First-principles data

Crystal	Space group	System	Method	Remark	Isotropic hyperfine coupling to arsenic-75 [MHz]	⁷⁵As anisotropic hyperfine constant b (A∥ = a + 2b) [MHz]
zinc-blende GaAs	F-43m	interstitial C, charge +1, spin 1/2, about C2v symmetry, nucleus: As with 4 Ga at 2.36 to 2.48 Å, 3.53 Å from the atom with the most spin, mean of 2 alike	r²SCAN on HSE06 geometries	the isotropic part lacks core polarization; in a test radical the isotropic part was over 25% off the all-electron value	40.9	10.1
4H-SiC	P63mc	As on Si's site next to a vacancy of C, 4H polytype, charge +2, spin 1/2, on the hexagonal site of C and the hexagonal site of Si, about C3v symmetry, nucleus: As with 3 C at 1.95 Å, part of the defect and with the most spin	r²SCAN on HSE06 geometries	the isotropic part lacks core polarization; in a test radical the isotropic part was over 25% off the all-electron value	1233	90.3
quartz (silicon(IV) oxide)	P3_221	F_i–As_Si center, charge +1, spin 1/2, about C1 symmetry, nucleus: As with 4 O at 1.68 to 1.69 Å, part of the defect, 2.35 Å from the atom with the most spin	DD-PBE0 on HSE06 geometries	the isotropic part lacks core polarization	-11.9	-1.09
diamond cubic elemental silicon	-	N_i–As_Si center, charge +1, spin 1/2, about C1 symmetry, nucleus: As with 4 Si at 2.40 to 2.42 Å, part of the defect, 4.57 Å from the atom with the most spin	DD-PBE0 on HSE06 geometries	this charge is never the stable one; rough, as it's sensitive to the k-mesh; the isotropic part lacks core polarization	1.13	2.04
beta-trisilicon tetranitride	P6_3/m	As_Si, charge -2, spin 1/2, about C1 symmetry, nucleus: As with 2 N at 1.88 to 1.91 Å, part of the defect and with the most spin	PBEsol on HSE06 geometries	this charge is never the stable one; the isotropic part lacks core polarization; in a test radical the isotropic part was over 25% off the all-electron value	60.1	223
cubic diamond (carbon)	-	V_C–As_C center, charge +1, spin 1, about D3d symmetry, nucleus: As with 6 C at 2.02 Å, part of the defect, 2.02 Å from the atom with the most spin	HSE06	the isotropic part lacks core polarization; in a test radical the isotropic part was over 25% off the all-electron value	-255	4.54